Computed values

Calculations on a neutral sodium-site vacancy in Na4Pd3AuPb4 in C222, No. 21 (supercell of 24 atoms) with GGA-PBEsol yield a DOS near E_F (about ±0.4 eV) of 0.383 states/eV per atom.